[vdW-DF2] skippenite (Bi2Se2Te) (R-3m), Br substituting for Se, 1 in 14 (remark: doubtful: it includes the strain energy of another functional's geometry): substitutional energy = -0.58 eV
[r2SCAN] Be12Nb (I4/mmm), neutral Be-on-Nb antisite, 52-atom cell: mean radial displacement of the defect's first coordination shell (positive outward) = -0.005 Å, largest displacement of a host atom = 0.048 Å
[LAK] MgPt7 (Fm-3m), Fe substituting for Pt (next to 12 Pt), doped with 14.3% iron: density of states N(E) averaged over approximately E_F ± 0.4 eV = 0.595 states/eV per atom, spin polarization around the Fermi energy = -2.57 %, net spin magnetization integrated over the cell = 5.626 Bohr magnetons, largest atomic spin magnetic moment = 3.622 Bohr magnetons
[HSE06] Pb7S2Se2Te3 (C2/m), neutral Pb-site vacancy (site 4 of 4), supercell size: 42 atoms: calculated maximum gap around the Fermi energy = 1.211 eV, calculated gap between the highest occupied and lowest unoccupied levels = 0.000 eV
[HSE06] Bi2Sb2S3Se3, atomically thin sheet (remark: doubtful): ionization potential = 5.88 eV
[PBEsol] CsCl-type CoFe, Cd substituting for Co, 1 of 16 replaced: density of states N(E) averaged over approximately E_F ± 0.4 eV = 0.872 states/eV per atom, spin polarization around the Fermi energy = -63.60 %, net spin magnetization integrated over the cell = 69.38 Bohr magnetons, largest atomic spin magnetic moment = 2.726 Bohr magnetons
[r2SCAN] Sc12In3Sn (P4/mmm), Si substituting for In (site 1 of 2), 1 of 6 replaced (remark: doubtful: the average over energy may be far from the value at the Fermi level itself, and can even change the other way): density of states N(E) averaged over approximately E_F ± 0.4 eV = 1.441 states/eV per atom
[TM] (11-20)-oriented SrCuBi surface (P-6m2), slab thickness = 18.2 Å: work function = 3.40 eV